Computed values

- reaction Mo(cyclo[CCHCHCHCH])(Cp)* → Mo(Cp)* + cyclo[CCHCHCHCH]* on Si-terminated hexagonal MoSi2(10-11): harmonic transition-state theory on RPBE//rev-vdW-DF2 (remark: the saddle has no imaginary mode on a rigid slab) log10 of the forward rate constant in s⁻¹ (200 °C) 10.0, log10 of the forward rate constant in s⁻¹ (300 °C) 10.5, log10 of the forward rate constant in s⁻¹ (400 °C) 10.8, log10 of the backward rate constant in s⁻¹ (300 °C, per site at unit coverages) 7.8
- the reaction TaCl5* → TaCl4* + Cl* on Al-terminated Al3Ta(110) precovered with 17.2 Al per nm², 1.4 nm² cell: harmonic transition-state theory on rev-vdW-DF2 (remark: this method missed its lab check on clean surfaces' barriers; an adsorbed state may be short-lived; no saddle was found on the path; may be too fast, as any rise to the separated fragments isn't counted) log10 of the forward rate constant in s⁻¹ (200 °C) 11.4, log10 of the forward rate constant in s⁻¹ (300 °C) 11.8, log10 of the forward rate constant in s⁻¹ (400 °C) 12.1
- reaction NiCp(NO)* → Ni(NO)* + (Cp)* on Ni-terminated δ-Ni2Si(100) (axes b < a < c) precovered with 22.9 Ni per nm², 1.05 nm² cell: harmonic transition-state theory on rev-vdW-DF2 (remark: this method missed its lab check on clean surfaces' barriers; the saddle has no imaginary mode on a rigid slab; may be too fast, as any rise to the separated fragments isn't counted) log10 of the forward rate constant in s⁻¹ (200 °C) 11.1, log10 of the forward rate constant in s⁻¹ (300 °C) 11.5, log10 of the forward rate constant in s⁻¹ (400 °C) 11.7, log10 of the reaction probability per collision from the gas (300 °C) 0.0
- CH3CH2OH(a) → CH3CHOH(a) + H(a) on the Rh(111) surface with a preadsorbed fluorine density of 9.9 atoms/nm², 1.01 nm² cell: harmonic transition-state theory on r²SCAN+rVV10//rev-vdW-DF2 (remark: the same calculation in rev-vdW-DF2 missed its lab check on clean surfaces' barriers; the slab's lower magnetic state isn't used) log10 of the forward rate constant in s⁻¹ (200 °C) 4.8, log10 of the forward rate constant in s⁻¹ (300 °C) 6.1, log10 of the forward rate constant in s⁻¹ (400 °C) 7.1